First-principles data

[r2SCAN+rVV10 with HSE06 band edges] GaSe(0001) [P6₃/mmc] on Te₂O₅(001): valence-band edge of GaSe above that of Te₂O₅ = 2.95 eV, conduction-band edge of GaSe above that of Te₂O₅ = 1.41 eV